DFT results

isolated neutral Lu–Bi atom pair, sign convention: + for a positive Bi end, state: lowest found by scalar-relativistic r²SCAN => net electric dipole at a pair distance of 1 Å -5.25 D, net electric dipole at a pair distance of 1.1 Å -5.33 D, net electric dipole at a pair distance of 1.2 Å -2.32 D, net electric dipole at a pair distance of 1.3 Å -2.58 D, net electric dipole at a pair distance of 1.4 Å -2.58 D, net electric dipole at a pair distance of 1.5 Å -0.91 D
isolated neutral H–Au atom pair, sign convention: + for a positive Au end, state: lowest found by scalar-relativistic r²SCAN => net electric dipole at a pair distance of 0.7 Å 0.62 D, net electric dipole at a pair distance of 0.8 Å 0.70 D, net electric dipole at a pair distance of 0.9 Å 0.79 D, net electric dipole at a pair distance of 1 Å 0.89 D, net electric dipole at a pair distance of 1.1 Å 0.98 D, net electric dipole at a pair distance of 1.2 Å 1.05 D
gaseous Ti(tBu)(OMe)3 by PBE0-D3(BJ) => total dipole moment 1.60 D, highest occupied molecular orbital eigenvalue, ε<sub>HOMO</sub> -6.17 eV, theoretical frontier orbital energy gap 5.74 eV, zero-point vibrational correction 642.6 kJ/mol, absolute entropy at 298 K (standard state) 572 J/(mol K), harmonic wavenumber of the most intense infrared absorption 1204 cm-1
gaseous Pt(MeCp)Me3, name: trimethyl(methylcyclopentadienyl)platinum by ωB97M-V without VV10//ωB97X-D3(BJ) => permanent electric dipole moment 2.05 D
gaseous Al(CF3)3, name: tris(trifluoromethyl)aluminium by ωB97M-V without VV10//ωB97X-D3(BJ) => permanent electric dipole moment 0.06 D
an isolated pair of neutral Br and Kr atoms, lowest electronic state found, positive if the Kr end is positive by scalar-relativistic r²SCAN => net electric dipole at a pair distance of 1.3 Å 0.15 D, net electric dipole at a pair distance of 1.4 Å 0.15 D, net electric dipole at a pair distance of 1.5 Å -0.09 D, net electric dipole at a pair distance of 1.6 Å -1.01 D, net electric dipole at a pair distance of 1.8 Å 1.36 D, net electric dipole at a pair distance of 2 Å 2.01 D
gaseous SiH2CH3 by ωB97X-D3(BJ) => magnitude of the dipole moment 0.93 D
gaseous Cu4(C6H15SSi)4 (C6H15SSi has SMILES CC(C)(C)[Si](C)(C)[S-]), from the crystal with space group P-1, 2 formula units per primitive cell by rev-vdW-DF2 => dipole moment magnitude 2.72 D, mean Cu-S bond length 2.165 Å, mean bridged Cu-Cu distance 2.648 Å
gaseous GeH2(NHMe2) by PBE0-D3(BJ) => total dipole moment 4.78 D, highest occupied molecular orbital eigenvalue, ε<sub>HOMO</sub> -5.58 eV, theoretical frontier orbital energy gap 4.98 eV, zero-point vibrational correction 287.2 kJ/mol, absolute entropy at 298 K (standard state) 338 J/(mol K), harmonic wavenumber of the most intense infrared absorption 1853 cm-1
gaseous CH2=C=CH2, name: allene by ωB97M-V without VV10//ωB97X-D3(BJ) => permanent electric dipole moment 0.00 D, static isotropic electronic polarizability α<sub>iso</sub> 6.09 Å3
gaseous Ir(EtCp)(chd), chd: 1,3-cyclohexadiene by PBE0-D3(BJ) => dipole moment (magnitude) 1.10 D, orbital energy of the HOMO, ε<sub>HOMO</sub> -5.66 eV, theoretical HOMO-LUMO gap (E<sub>LUMO</sub> − E<sub>HOMO</sub>) 5.46 eV, vibrational energy at 0 K 699.5 kJ/mol, standard molar entropy S°_m(298 K) 473 J/(mol K)
gaseous HfCl2I, name: dichloroiodohafnium by ωB97M-V without VV10//ωB97X-D3(BJ) => permanent electric dipole moment 0.31 D